At the r2SCAN meta-GGA level, the complex formed by interstitial F and O-site S in α-quartz SiO2 in No. 154 (charge -1) (remark: such values missed their lab check) shows an initial-state O 1s binding-energy shift from the perfect crystal (one atom 1.6 Å from the defect's centre) of -1.43 eV, an initial-state O 1s binding-energy shift from the perfect crystal (one atom 1.7 Å from the defect's centre) of -1.51 eV, an initial-state O 1s binding-energy shift from the perfect crystal (one atom 1.8 Å from the defect's centre) of -1.32 eV, an initial-state O 1s binding-energy shift from the perfect crystal (one atom 3.5 Å from the defect's centre) of -0.91 eV, an initial-state O 1s binding-energy shift from the perfect crystal (one atom 3.6 Å from the defect's centre) of -0.90 eV and an initial-state O 1s binding-energy shift from the perfect crystal (one atom 4.1 Å from the defect's centre) of -0.88 eV.

At the HISS level, H interstitial defect in amorphous InGaZnO4, cooling rate = 3 K/ps (mean over sites, Fermi level at the conduction band minimum, against ½H2) (remark: a learned potential made the glass; not checked against measurements; some of its traps are shallow in r2SCAN, and may ionise in a larger cell) shows a formation energy (charge -1) of 0.56 eV.